At the r2SCAN+rVV10 level, SrCaAuAs [F-43m, cubic] shows a ratio of bulk modulus to shear modulus of 1.82, a longitudinal sound velocity of 3.74 km/s, a transverse sound velocity of 2.10 km/s, an average speed of sound of 2.34 km/s, a Θ<sub>D</sub> of 238 K and a κ<sub>L</sub>,min of 0.51 W/mK.